{"compound": "CoMn₇", "space_group": "I4/mmm", "method": "r²SCAN", "magnetic moment per atom [μ_B/atom]": 0.2}
{"compound": "NiBa₃O₄", "space_group": "R3̄c", "system": "under uniaxial strain of +2% in the [0001] direction", "method": "r²SCAN", "magnetic moment per atom [μ_B/atom]": 0.2}